crystal, system, method, remark, result
gaseous W(CO)(N2), name: carbonyl(dinitrogen)tungsten, B2GP-PLYP-D3(BJ)//ωB97X-D3(BJ), "the singlet is spin-contaminated, so the true gap may differ much; a ground state's spin is unsure", electronic energy of the singlet relative to the quintet 0.04 eV
an O vacancy near the interface of amorphous HfO2 on amorphous InGaZn4O7, "5.1 Å into the amorphous InGaZn4O7 from interface 2, at a site bonded to 2 Ga + 2 Zn", HSE06, one site in one model; the defect moves or rebonds away from this site, "net spin moment (charge state +1) 1 μB; shortest distance across the vacancy, Ga-Zn (charge state +1) 2.72 Å; largest Hirshfeld spin of one atom, on Ga (charge state +1) 0.24 μB"